r2SCAN+U run on double perovskite MoZnBa2O6 finished: bulk modulus B = 141 GPa
HSE06 hybrid DFT run on RuAsTe (No. 14) finished: calculated direct gap E_g^dir = 1.85 eV, calculated band gap including spin-orbit coupling = 1.60 eV
r2SCAN+rVV10 run on GaAuBa (No. 198) finished: magnetization M = 0.00 μ_B/atom
r2SCAN+rVV10 run on AgCuLi4Ge2(0001) slab (No. 166) finished: surface energy per unit area = 0.59 J/m2
HSE06+D3 run on Zn2MgAs2 (No. 164) finished: magnetization M = 0.00 μ_B/atom
r2SCAN meta-GGA run on Zr3CdN2 (No. 194) finished: volumetric mass density = 7.27 g cm⁻³, cohesive energy E_c = 5.95 eV/atom, electronic density of states at the Fermi level N(E_F) = 0.357 per eV per atom
r2SCAN, against HSE06's band edges run on LaNb7O12 (P21/c), interstitial Na finished: donor level below the CBM = 0.19 eV, deepest defect level measured from the nearest band edge = 0.19 eV
r2SCAN meta-GGA run on barium tantalum oxynitride (No. 123) finished: rigidity modulus = 137 GPa, modulus of elasticity in tension = 336 GPa
r2SCAN meta-GGA run on Mo4W4V (No. 69) finished: rigidity modulus = 137 GPa, modulus of elasticity in tension = 354 GPa
r2SCAN meta-GGA run on Al2Pr2Ge (No. 63) finished: V/N = 24.8 Å³/atom
RPBE run on K2Cs(100) slab (No. 227) finished: surface energy per unit area = 0.08 J/m2
r2SCAN+rVV10 run on Zr5LiTe10 (No. 2) finished: V/N = 29.6 Å³/atom